## amorphous HfO2 with 6.7 F per nm², N atom (bonded to 2 C and Hf) of intact adsorbed HfCp(NMe2)3, coverage 0.84 per nm²
PBEsol ΔSCF on r2SCAN+rVV10 geometries results
remark: not checked against measurements; one small patch, and a learned potential made the glass; the surface is metastable, as it has a lower form
core-level N 1s binding-energy shift relative to N bonded to 2 C and Hf in gaseous HfCp(NMe2)3, a mean over 3 such atoms: 0.75 eV

## α-cristobalite SiO2(101) with 4.9 single silanols per nm², N atom (in a molecule with no bond to the surface; bonded to 2 C and Zr; one of 4 alike) of intact adsorbed Zr(NEtMe)4, coverage 0.61 per nm²
HSE06 ΔSCF on r2SCAN+rVV10 geometries results
remark: not checked against measurements; at best metastable, as a reacted form is lower
N 1s binding energy shift relative to N bonded to 2 C and Zr in gas-phase TEMAZ: 0.30 eV

## wurtzite gallium nitride, nearest-neighbor Zn_Ga–In_Ga pair, charge -1, atom: N with 2 Ga at 1.89 Å, 1 Zn at 2.00 Å and 1 In at 2.08 Å, 2.0 Å from the defect
PBEsol ΔSCF on r2SCAN geometries results
remark: such values missed their lab check
N 1s BE shift vs. pristine crystal: -0.98 eV

## amorphous InGaZnO4 with a surface OH density of 6.9 nm⁻², N atom (in C2H7GaNO; bonded to 2 C and Ga, and to Ga of the surface) of the adsorbed product of the step O-Ga(NMe2)2* + H2O → O-Ga(NMe2)(OH)* + HNMe2 (earlier: Ga(NMe2)3 monomer binds at O-H and loses NMe2 as HNMe2), surface concentration Γ = 0.86 nm⁻²
HSE06 ΔSCF on r2SCAN+rVV10 geometries results
remark: not checked against measurements; one small patch, and a learned potential made the glass; the surface is metastable, as it has a lower form; the product may have lower forms
core-level N 1s binding-energy shift (relative to N bonded to 2 C and Ga in gaseous Ga(NMe2)3): 0.60 eV